First-principles data

BeCeNiP$_2$ in I$\bar{4}$m2 was studied in r²SCAN, where its formation enthalpy equals -1.0 eV per atom.